(10-10)-oriented Sc2AlN3 surface in P-3m1, No. 164, film 8.1 angstroms in thickness by PW91 => electron affinity 3.17 eV